cubic copper(I) iodide (110) with a cubic LaZn (110) overlayer by r2SCAN+rVV10 -> closest atomic contact across the interface 2.39 Å, interface dipole -0.652 eV
tetragonal boron arsenate (100) with a cubic tantalum carbide (100) overlayer by r2SCAN+rVV10 -> closest atomic contact across the interface 1.99 Å, interface dipole -2.53 eV
orthorhombic gadolinium scandate (110) with a hexagonal palladium silicide (11-21) overlayer by r2SCAN+rVV10 -> closest atomic contact across the interface 1.66 Å, interface dipole 2.54 eV
tetragonal Sr2ZnN2 (001) with an orthorhombic nickel monosilicide (001) overlayer by r2SCAN+rVV10 -> closest atomic contact across the interface 1.73 Å, interface dipole 3.31 eV